Formula, Case, Method, Remark, Result
amorphous Ga2O3, "Ga atom (bonded to 4 O at 1.83 to 1.91 Å) (the higher in coupling of 2 such), defect-free, quenched sample 6", LAK on r2SCAN geometries, such values missed their lab check; a learned potential made the glass, ⁷¹Ga quadrupolar coupling constant C_Q 27.3 MHz
a-In-Ga-O (cation ratio In:Ga = 1:5), "Ga atom (bonded to 4 O at 1.81 to 1.89 Å) (the lower in coupling of 2 such), quenched sample no. 3, free of defects", r2SCAN with semicore states, "such values missed their lab check; a learned potential made the glass; the sign means little, as η is near 1", ⁷¹Ga quadrupolar coupling constant C_Q -20.0 MHz
a-Ga-Zn-O (cation ratio Ga:Zn = 2:1), "Ga atom (bonded to 5 O; to 4 O without the defect; 2.34 Å from the defect) at an O vacancy (charge +2; the missing O was bonded to 2 Ga and 1 Zn; nearest metals Ga at 2.3 Å, Ga at 2.5 Å, Ga at 2.6 Å, Zn at 3.1 Å and Ga at 3.4 Å)", LAK on r2SCAN geometries, such values missed their lab check; a learned potential made the glass, ⁷¹Ga quadrupolar coupling constant C_Q -24.4 MHz
amorphous Ga-Zn oxide (Ga:Zn = 5:1), "Ga atom (with a share of the trapped electrons; neighbours O at 1.92, 1.92, 2.11 and 2.27 Å; nearest metal Ga at 2.43 Å; 1.69 Å from the defect) at an O vacancy holding one H (charge -1; as H on metal; the missing O was bonded to 3 Ga and 1 Zn; nearest metals Ga at 1.6 Å, Ga at 1.7 Å, Ga at 2.3 Å, Zn at 2.6 Å and Ga at 3.4 Å)", r²SCAN, such values missed their lab check; a learned potential made the glass; metals trap two of the electrons, ⁷¹Ga quadrupolar coupling constant C_Q -27.3 MHz; ηQ 0.83